pyrite-type GeN2 (space group Pa-3), -1% biaxial strain in the (001) plane
functional: PET-OMAD-S (machine-learned potential)
mean atomic volume: 8.4 Å3/atom

Nd2MnReGe2 (space group #115)
functional: GGA-PBEsol
total magnetic moment per atom: 1.67 μB/atom